DFT results

Formula  Space group  Functional  Result
FeVTe4 (iron vanadium telluride)  C2/m, #12  r²SCAN+rVV10  magnitude of the Fe spin magnetic moment with spin-orbit coupling 2.52 μB; magnitude of the V spin magnetic moment with spin-orbit coupling 1.74 μB
Ra2YbBiO6  Fm-3m  r²SCAN  magnitude of the Yb spin magnetic moment with spin-orbit coupling 0.85 μB
W-Fe-Rh compound WFe2Rh5  I4/mmm, #139  r²SCAN  magnitude of the Fe spin magnetic moment with spin-orbit coupling 3.26 μB
RaMnO2Br  Cmcm  r²SCAN+U  magnitude of the Mn spin magnetic moment with spin-orbit coupling 3.23 μB